Simulation summary

Crystal; Space group; Theory; Result
MgRhF6; P312; r2SCAN; "mean phonon frequency (Mg) 308 cm-1; mean phonon frequency (Rh) 281 cm-1; mean phonon frequency (F) 316 cm-1"
orthorhombic Sr2CaP2; Cmc21; r²SCAN+rVV10; "mean phonon frequency (Sr) 103 cm-1; mean phonon frequency (Ca) 201 cm-1; mean phonon frequency (P) 206 cm-1"
trigonal Ta10Ga6N; P-31m; r2SCAN; "mean phonon frequency (Ta) 137 cm-1; mean phonon frequency (Ga) 210 cm-1; mean phonon frequency (N) 471 cm-1"
monoclinic La2NiAlO6; C2/m; r²SCAN+U; "mean phonon frequency (La) 133 cm-1; mean phonon frequency (Ni) 307 cm-1; mean phonon frequency (Al) 398 cm-1; mean phonon frequency (O) 401 cm-1"
monoclinic CaMgF4; C2/c; r2SCAN; "mean phonon frequency (Ca) 236 cm-1; mean phonon frequency (Mg) 336 cm-1; mean phonon frequency (F) 289 cm-1"
cubic Hf4Co7Ge6; Im-3m; r2SCAN; "mean phonon frequency (Hf) 117 cm-1; mean phonon frequency (Co) 212 cm-1; mean phonon frequency (Ge) 208 cm-1"
Zr6Co16Ge7; Fm-3m; r2SCAN; "mean phonon frequency (Zr) 161 cm-1; mean phonon frequency (Co) 217 cm-1; mean phonon frequency (Ge) 202 cm-1"
orthorhombic Li3GaSiO5; Pna21; r2SCAN; "mean phonon frequency (Li) 420 cm-1; mean phonon frequency (Ga) 254 cm-1; mean phonon frequency (Si) 582 cm-1; mean phonon frequency (O) 492 cm-1"